Computed values

formula & case & method & remark & result \\
\hline
gaseous MgH(OiPr) & name: hydrido(isopropoxo)magnesium & PBE0-D3(BJ)//ωB97X-D3(BJ) & not checked against measurements & first vertical ionization energy 9.13 eV; adiabatic ionization energy (AIE) 8.66 eV; electron affinity E(optimized neutral) − E(optimized anion) 0.37 eV; anion vertical electron detachment energy (VEDE) 0.93 eV \\
gaseous RuBr2 & name: ruthenium dibromide & B2GP-PLYP-D3(BJ)//ωB97X-D3(BJ) & not checked against measurements & first vertical ionization energy 9.50 eV; EA_v 2.74 eV; electron affinity E(optimized neutral) − E(optimized anion) 2.80 eV; anion vertical electron detachment energy (VEDE) 2.86 eV \\